GGA-PBEsol gives Ga6 La1 Ni2 Pt2 (space group Amm2, #38) (remark: doubtful) an energy of mixing from LaPt4Ga6 and LaNi4Ga6 in the P-6m2 structure of -3.259 meV/atom. LDA gives Ga6 La1 Ni1 Pt3 (space group P-6m2, #187) (remark: doubtful: it includes the strain energy of another functional's geometry) an energy of mixing from LaPt4Ga6 and LaNi4Ga6 in the P-6m2 structure of -3.652 meV/atom.